{"formula": "3C-silicon carbide", "sg": "#216", "case": "phosphorus-for-carbon substitution, x_P = 6.25%", "xc": "PBE", "remark": "doubtful", "total spin moment per cell [Bohr magnetons]": 0.339, "maximum local spin moment [Bohr magnetons]": 0.003}
{"formula": "CsRbAu2Se2", "case": "(010)-oriented film, around 11 Å in thickness, indices relative to the ordered structure's axes", "xc": "PBE", "electron affinity [eV]": 2.50}
{"formula": "hexagonal GST124", "case": "neutral antimony on the tellurium site (next to 3 Ge and 3 Te), cell size N_atoms = 28", "xc": "optB88-vdW", "density of states N(E) averaged over approximately EF ± 0.4 eV [states/eV per atom]": 0.470}
{"formula": "SiGe", "sg": "#225", "xc": "PBE", "lattice parameter a [Å]": 5.236, "volumetric mass density [g cm⁻³]": 4.661, "mean NN distance [Å]": 2.618, "average distance from Ge to its 6 nearest neighbors [Å]": 2.618}
{"formula": "boron phosphide", "sg": "#187", "case": "2D form, thickness of 2 layers", "xc": "rev-vdW-DF2", "energy of cleavage [J/m^2]": 0.37}
{"formula": "LaY", "sg": "#187", "case": "(11-20) surface, film thickness 8.9 Å", "xc": "LDA", "surface energy per unit area [J/m^2]": 1.05}
{"formula": "Sn3C2Ge", "sg": "#156", "case": "(11-20) surface, film thickness 5.7 Å", "xc": "CHGNet 0.3.0 (machine-learned potential)", "surface energy per unit area [J/m^2]": 0.39}
{"formula": "Pb2SeTe", "sg": "#166", "case": "(11-20) surface, film thickness 4.4 Å", "xc": "HSE06", "electron affinity [eV]": 3.22}